Computed values

Q: What does DFT-r2SCAN give for CuPd$_{14}$Ti (space group P4/mmm)?
A: The plasma frequency is 4.48 eV, the RMS Fermi velocity is 3.51 ×10⁵ m/s, the figure of merit ρ$_{0λ}$ is 10.3 ×10⁻¹⁶ Ω m², the minimum plasma energy ħω_p is 3.90 eV, the maximum plasma energy ħω_p is 4.75 eV and the best-axis ρλ is 9.51 ×10⁻¹⁶ Ω m².

Task: estimate the DFT-r2SCAN result for Sn$_{2}$Pt$_{2}$ScLa (space group P-3m1).
Answer: plasma frequency 3.97 eV, RMS Fermi velocity 6.59 ×10⁵ m/s, figure of merit ρ$_{0λ}$ 21.8 ×10⁻¹⁶ Ω m², minimum plasma energy ħω_p 3.57 eV, maximum plasma energy ħω_p 4.15 eV and best-axis ρλ 21.3 ×10⁻¹⁶ Ω m²

Q: What does DFT-r2SCAN give for ZrHfSi$_{2}$ (space group P2$_{1}$/m)?
A: The plasma frequency is 2.89 eV, the RMS Fermi velocity is 5.22 ×10⁵ m/s, the figure of merit ρ$_{0λ}$ is 31.9 ×10⁻¹⁶ Ω m², the minimum plasma energy ħω_p is 2.83 eV, the maximum plasma energy ħω_p is 2.95 eV and the best-axis ρλ is 29.5 ×10⁻¹⁶ Ω m².

Task: estimate the DFT-r2SCAN result for Zn$_{4}$Au$_{4}$La$_{3}$ (space group Immm).
Answer: plasma frequency 4.29 eV, RMS Fermi velocity 5.43 ×10⁵ m/s, figure of merit ρ$_{0λ}$ 15.3 ×10⁻¹⁶ Ω m², minimum plasma energy ħω_p 3.26 eV, maximum plasma energy ħω_p 4.84 eV and best-axis ρλ 12.1 ×10⁻¹⁶ Ω m²

Q: What does DFT-r2SCAN give for Ga$_{3}$RhNi$_{2}$Ti$_{3}$ (space group P-62m)?
A: The plasma frequency is 2.31 eV, the RMS Fermi velocity is 2.57 ×10⁵ m/s, the figure of merit ρ$_{0λ}$ is 25.6 ×10⁻¹⁶ Ω m², the minimum plasma energy ħω_p is 1.32 eV, the maximum plasma energy ħω_p is 3.55 eV and the best-axis ρλ is 11.0 ×10⁻¹⁶ Ω m².

Q: What does DFT-r2SCAN give for Cu$_{4}$Sc$_{3}$ (space group I4/mmm)?
A: The plasma frequency is 3.46 eV, the RMS Fermi velocity is 4.03 ×10⁵ m/s, the figure of merit ρ$_{0λ}$ is 18.3 ×10⁻¹⁶ Ω m², the minimum plasma energy ħω_p is 1.96 eV, the maximum plasma energy ħω_p is 4.00 eV and the best-axis ρλ is 14.0 ×10⁻¹⁶ Ω m².

Q: What does DFT-r2SCAN give for AlZnY (space group P-6m2)?
A: The plasma frequency is 5.03 eV, the RMS Fermi velocity is 5.57 ×10⁵ m/s, the figure of merit ρ$_{0λ}$ is 12.3 ×10⁻¹⁶ Ω m², the minimum plasma energy ħω_p is 4.79 eV, the maximum plasma energy ħω_p is 5.49 eV and the best-axis ρλ is 9.41 ×10⁻¹⁶ Ω m².

Q: What does DFT-r2SCAN give for Cr$_{3}$MnMg$_{2}$S$_{8}$ (space group R-3m)?
A: The plasma frequency is 1.30 eV, the RMS Fermi velocity is 2.38 ×10⁵ m/s, the figure of merit ρ$_{0λ}$ is 79.0 ×10⁻¹⁶ Ω m², the minimum plasma energy ħω_p is 1.13 eV, the maximum plasma energy ħω_p is 1.57 eV and the best-axis ρλ is 57.4 ×10⁻¹⁶ Ω m².

Task: estimate the DFT-r2SCAN result for SnLa$_{2}$Si (space group Amm2).
Answer: plasma frequency 2.65 eV, RMS Fermi velocity 3.30 ×10⁵ m/s, figure of merit ρ$_{0λ}$ 24.8 ×10⁻¹⁶ Ω m², minimum plasma energy ħω_p 2.22 eV, maximum plasma energy ħω_p 2.89 eV and best-axis ρλ 21.5 ×10⁻¹⁶ Ω m²

Q: What does DFT-r2SCAN give for In$_{5}$TaTi$_{6}$ (space group Cmmm)?
A: The plasma frequency is 1.99 eV, the RMS Fermi velocity is 2.40 ×10⁵ m/s, the figure of merit ρ$_{0λ}$ is 34.7 ×10⁻¹⁶ Ω m², the minimum plasma energy ħω_p is 1.27 eV, the maximum plasma energy ħω_p is 2.47 eV and the best-axis ρλ is 22.9 ×10⁻¹⁶ Ω m².

Task: estimate the DFT-r2SCAN result for Al$_{6}$Pt$_{4}$Ba (space group P-6m2).
Answer: plasma frequency 4.52 eV, RMS Fermi velocity 6.29 ×10⁵ m/s, figure of merit ρ$_{0λ}$ 16.7 ×10⁻¹⁶ Ω m², minimum plasma energy ħω_p 3.10 eV, maximum plasma energy ħω_p 6.47 eV and best-axis ρλ 8.83 ×10⁻¹⁶ Ω m²

Task: estimate the DFT-r2SCAN result for La3Ag2Zn2Si4 (space group Immm).
Answer: plasma frequency 3.05 eV, RMS Fermi velocity 3.99 ×10⁵ m/s, figure of merit ρ$_{0λ}$ 23.3 ×10⁻¹⁶ Ω m², minimum plasma energy ħω_p 2.72 eV, maximum plasma energy ħω_p 3.29 eV and best-axis ρλ 20.0 ×10⁻¹⁶ Ω m²

Task: estimate the DFT-r2SCAN result for GaAg$_{3}$Sc$_{4}$ (space group R-3m).
Answer: plasma frequency 4.47 eV, RMS Fermi velocity 4.62 ×10⁵ m/s, figure of merit ρ$_{0λ}$ 11.8 ×10⁻¹⁶ Ω m², minimum plasma energy ħω_p 4.33 eV, maximum plasma energy ħω_p 4.54 eV and best-axis ρλ 11.4 ×10⁻¹⁶ Ω m²

Task: estimate the DFT-r2SCAN result for Ga$_{3}$Hf (space group Pm-3m).
Answer: plasma frequency 8.09 eV, RMS Fermi velocity 10.9 ×10⁵ m/s and figure of merit ρ$_{0λ}$ 8.77 ×10⁻¹⁶ Ω m²

Task: estimate the DFT-r2SCAN result for AlRu$_{4}$Ge$_{3}$ (space group P4/mmm).
Answer: plasma frequency 6.01 eV, RMS Fermi velocity 9.09 ×10⁵ m/s, figure of merit ρ$_{0λ}$ 12.8 ×10⁻¹⁶ Ω m², minimum plasma energy ħω_p 5.27 eV, maximum plasma energy ħω_p 6.35 eV and best-axis ρλ 11.6 ×10⁻¹⁶ Ω m²

Q: What does DFT-r2SCAN give for RuMn$_{8}$ (space group I4/mmm)?
A: The plasma frequency is 2.46 eV, the RMS Fermi velocity is 2.41 ×10⁵ m/s, the figure of merit ρ$_{0λ}$ is 22.6 ×10⁻¹⁶ Ω m², the minimum plasma energy ħω_p is 1.70 eV, the maximum plasma energy ħω_p is 3.53 eV and the best-axis ρλ is 12.0 ×10⁻¹⁶ Ω m².

Task: estimate the r2SCAN+U result for CeU3O8 (space group Cmmm).
Answer: plasma frequency 0.27 eV, RMS Fermi velocity 0.85 ×10⁵ m/s, figure of merit ρ$_{0λ}$ 619 ×10⁻¹⁶ Ω m², minimum plasma energy ħω_p 0.18 eV, maximum plasma energy ħω_p 0.39 eV and best-axis ρλ 306 ×10⁻¹⁶ Ω m²

Task: estimate the r2SCAN+rVV10 result for IrRb$_{4}$SbCl$_{12}$ (space group P4/mmm).
Answer: plasma frequency 0.80 eV, RMS Fermi velocity 1.76 ×10⁵ m/s, figure of merit ρ$_{0λ}$ 136 ×10⁻¹⁶ Ω m², minimum plasma energy ħω_p 0.38 eV, maximum plasma energy ħω_p 0.95 eV and best-axis ρλ 97.6 ×10⁻¹⁶ Ω m²

Task: estimate the DFT-r2SCAN result for NbTi$_{2}$C (space group C2/m).
Answer: plasma frequency 4.18 eV, RMS Fermi velocity 3.40 ×10⁵ m/s, figure of merit ρ$_{0λ}$ 10.4 ×10⁻¹⁶ Ω m², minimum plasma energy ħω_p 2.81 eV, maximum plasma energy ħω_p 5.60 eV and best-axis ρλ 6.23 ×10⁻¹⁶ Ω m²

Q: What does r2SCAN+rVV10 give for Bi$_{3}$Ca (space group P-1)?
A: The plasma frequency is 3.38 eV, the RMS Fermi velocity is 6.98 ×10⁵ m/s, the figure of merit ρ$_{0λ}$ is 33.1 ×10⁻¹⁶ Ω m², the minimum plasma energy ħω_p is 1.99 eV, the maximum plasma energy ħω_p is 4.04 eV and the best-axis ρλ is 25.1 ×10⁻¹⁶ Ω m².

Q: What does DFT-r2SCAN give for ZnAg$_{7}$Ca$_{2}$ (space group P-4m2)?
A: The plasma frequency is 5.32 eV, the RMS Fermi velocity is 7.66 ×10⁵ m/s, the figure of merit ρ$_{0λ}$ is 14.5 ×10⁻¹⁶ Ω m², the minimum plasma energy ħω_p is 4.92 eV, the maximum plasma energy ħω_p is 6.05 eV and the best-axis ρλ is 11.6 ×10⁻¹⁶ Ω m².

Q: What does r2SCAN+rVV10 give for Am$_{2}$CuKSe$_{4}$ (space group Cmcm)?
A: The plasma frequency is 1.41 eV, the RMS Fermi velocity is 1.79 ×10⁵ m/s, the figure of merit ρ$_{0λ}$ is 48.5 ×10⁻¹⁶ Ω m², the minimum plasma energy ħω_p is 0.94 eV, the maximum plasma energy ħω_p is 1.88 eV and the best-axis ρλ is 30.6 ×10⁻¹⁶ Ω m².

Task: estimate the DFT-r2SCAN result for LaPd2Au3 (space group P6/mmm).
Answer: plasma frequency 3.41 eV, RMS Fermi velocity 6.23 ×10⁵ m/s, figure of merit ρ$_{0λ}$ 28.3 ×10⁻¹⁶ Ω m², minimum plasma energy ħω_p 3.31 eV, maximum plasma energy ħω_p 3.61 eV and best-axis ρλ 25.6 ×10⁻¹⁶ Ω m²

Task: estimate the DFT-r2SCAN result for In$_{4}$IrY$_{5}$ (space group P4/mmm).
Answer: plasma frequency 3.70 eV, RMS Fermi velocity 5.31 ×10⁵ m/s, figure of merit ρ$_{0λ}$ 20.7 ×10⁻¹⁶ Ω m², minimum plasma energy ħω_p 2.56 eV, maximum plasma energy ħω_p 4.16 eV and best-axis ρλ 16.9 ×10⁻¹⁶ Ω m²

Task: estimate the DFT-r2SCAN result for Nb$_{3}$Zr (space group Cmcm).
Answer: plasma frequency 5.33 eV, RMS Fermi velocity 4.03 ×10⁵ m/s, figure of merit ρ$_{0λ}$ 7.72 ×10⁻¹⁶ Ω m², minimum plasma energy ħω_p 5.15 eV, maximum plasma energy ħω_p 5.56 eV and best-axis ρλ 7.05 ×10⁻¹⁶ Ω m²

Q: What does DFT-r2SCAN give for Ga$_{2}$Pt$_{9}$Nb (space group P4/mmm)?
A: The plasma frequency is 2.78 eV, the RMS Fermi velocity is 3.29 ×10⁵ m/s, the figure of merit ρ$_{0λ}$ is 22.7 ×10⁻¹⁶ Ω m², the minimum plasma energy ħω_p is 2.74 eV, the maximum plasma energy ħω_p is 2.87 eV and the best-axis ρλ is 21.7 ×10⁻¹⁶ Ω m².

Q: What does DFT-r2SCAN give for Rh$_{3}$NiSc$_{4}$ (space group P4/mmm)?
A: The plasma frequency is 4.41 eV, the RMS Fermi velocity is 5.06 ×10⁵ m/s, the figure of merit ρ$_{0λ}$ is 14.0 ×10⁻¹⁶ Ω m², the minimum plasma energy ħω_p is 3.74 eV, the maximum plasma energy ħω_p is 5.51 eV and the best-axis ρλ is 9.73 ×10⁻¹⁶ Ω m².

Q: What does DFT-r2SCAN give for NiRhAu2 (space group P4mm)?
A: The plasma frequency is 5.78 eV, the RMS Fermi velocity is 5.53 ×10⁵ m/s, the figure of merit ρ$_{0λ}$ is 9.90 ×10⁻¹⁶ Ω m², the minimum plasma energy ħω_p is 5.49 eV, the maximum plasma energy ħω_p is 5.91 eV and the best-axis ρλ is 8.79 ×10⁻¹⁶ Ω m².

Q: What does DFT-r2SCAN give for Al$_{6}$Au$_{12}$Ba (space group R-3m)?
A: The plasma frequency is 5.13 eV, the RMS Fermi velocity is 8.51 ×10⁵ m/s, the figure of merit ρ$_{0λ}$ is 16.7 ×10⁻¹⁶ Ω m², the minimum plasma energy ħω_p is 4.74 eV, the maximum plasma energy ħω_p is 5.83 eV and the best-axis ρλ is 13.2 ×10⁻¹⁶ Ω m².

Q: What does DFT-r2SCAN give for La2MgAg3In4 (space group P-4m2)?
A: The plasma frequency is 4.35 eV, the RMS Fermi velocity is 5.55 ×10⁵ m/s, the figure of merit ρ$_{0λ}$ is 15.8 ×10⁻¹⁶ Ω m², the minimum plasma energy ħω_p is 3.47 eV, the maximum plasma energy ħω_p is 4.72 eV and the best-axis ρλ is 13.6 ×10⁻¹⁶ Ω m².

Q: What does DFT-r2SCAN give for Heusler Ni$_{2}$LiGe (space group Fm-3m)?
A: The plasma frequency is 6.52 eV, the RMS Fermi velocity is 5.53 ×10⁵ m/s and the figure of merit ρ$_{0λ}$ is 6.74 ×10⁻¹⁶ Ω m².

Task: estimate the DFT-r2SCAN result for GaCo$_{14}$Fe (space group Cmmm).
Answer: plasma frequency 6.11 eV, RMS Fermi velocity 4.59 ×10⁵ m/s, figure of merit ρ$_{0λ}$ 7.88 ×10⁻¹⁶ Ω m², minimum plasma energy ħω_p 5.90 eV, maximum plasma energy ħω_p 6.26 eV and best-axis ρλ 6.19 ×10⁻¹⁶ Ω m²